Q: What does rVV10 give for C₁₂H₄I₄Se₂S₄ (space group P1̄, triclinic) (remark: doubtful: the cell isn't fully relaxed)?
A: The ΔH_f is 0.2 eV atom⁻¹.

Task: estimate the DFT-HSE06 result for Ba3CaS4 (space group P4/mmm) (on the lattice of Ba3CaSe4).
Answer: calculated minimum direct band gap 3.242 eV, Voigt–Reuss–Hill shear modulus 21.29 GPa, Young's modulus (Voigt–Reuss–Hill average) 50.53 GPa, C11 56.64 GPa, C12 13.11 GPa and C13 13.07 GPa

Q: What does r2SCAN+D3(BJ) give for BiSeBr (space group P2₁/m, monoclinic)?
A: The V/N is 32 Å3/atom.

Task: estimate the MACE-MPA-0 (machine-learned potential) result for TaGe (space group P63/mmc).
Answer: ΔE (vs. P213 phase) 144.4 meV atom⁻¹

Task: estimate the DFT-r2SCAN result for Hf₅TiC₂N₄ (space group C2/m, monoclinic).
Answer: V/N 11 Å3/atom

Task: estimate the r2SCAN+rVV10 result for MnSTe (space group P6̄m2, hexagonal) (remark: not the ground state).
Answer: ΔH_f -0.4 eV atom⁻¹

Q: What does DFT-r2SCAN give for SrAuBi (space group P6̄m2, hexagonal)?
A: The unit cell dimension a is 4.810 Å, the unit cell dimension c is 4.591 Å, the density is 8.910 g/cm^3, the mean NN distance is 3.052 Å and the minimum distance from Au to any other atom is 2.777 Å.

Task: estimate the r2SCANh result for AlB6N7 (space group R3).
Answer: calculated band gap E_g 5.3 eV